We ran BEEF-vdW on Ru₂PtGa₃ (P4/mmm) and found that its D(E) averaged from about 0.4 eV below to about 0.4 eV above EF is 0.491 states/eV per atom.

We ran rev-vdW-DF2 on CaMgP2TeSe5 (P1) (remark: doubtful) and found that its CBM effective mass is 0.72 mₑ.

When NbW3Mo2 (Imma) is calculated with PBEsol, the Debye temperature ΘD from the average sound velocity is 393.5 K.

We ran BLYP on hafnium on the lutetium site (Hf_{Lu}) in Lu₂Si₂O₇ (lutetium pyrosilicate) (C2/m) (sublattice concentration 1/6) (remark: doubtful: differences from other cells or methods may come from unequal k-meshes, smearings or other settings) and found that its maximum spin magnetic moment on a single atom is 0.566 Bohr magnetons.